Simulation summary

Ca3In2As4 (calcium indium arsenide) (space group C2/m, no. 12) by LDA => E_form -0.83 eV atom⁻¹
Ag6AsPS8 (space group Pm) by PBEsol => E_form -0.14 eV atom⁻¹
MgCdHg2S4 (magnesium cadmium mercury sulfide) (space group P3m1, no. 156) by r2SCAN => E_form -0.70 eV atom⁻¹
Co2Si (cobalt silicide) (space group P6_3/mmc, no. 194) by r2SCAN => E_form -0.23 eV atom⁻¹; vs lab value: Co2Si (Pnma): formation enthalpy -117.2 kJ/mol (298 K)
Hf7Rh6 intermetallic (space group R-3m, no. 166) by r2SCAN => E_form -0.75 eV atom⁻¹
ZrNb intermetallic (space group Pmm2, no. 25) by HSE06 => E_form 0.15 eV atom⁻¹
W3Ir (space group Pm-3n) by r2SCAN => E_form -0.01 eV atom⁻¹
TaW2Ge (tantalum tungsten germanide) (space group Ama2, no. 40) by vdW-DF-cx (remark: doubtful: it includes the strain energy of another functional's geometry) => E_form -0.01 eV atom⁻¹
N2 Se1 Ti2 (space group P-3m1, no. 164) by TM => E_form -1.37 eV atom⁻¹
Fe4 S1 Te3 (space group P4mm, no. 99) by SevenNet-l3i5 (machine-learned potential) (remark: doubtful: it includes the strain energy of another functional's geometry) => E_form -0.16 eV atom⁻¹
TiMoAs2 (titanium molybdenum arsenide) (space group Pmc2_1, no. 26) by HSE06 (remark: doubtful: it includes the strain energy of another functional's geometry) => E_form -0.70 eV atom⁻¹
La2FeCdO6 (lanthanum iron cadmium oxide) (space group R-3, no. 148) by r2SCAN => E_form -2.59 eV atom⁻¹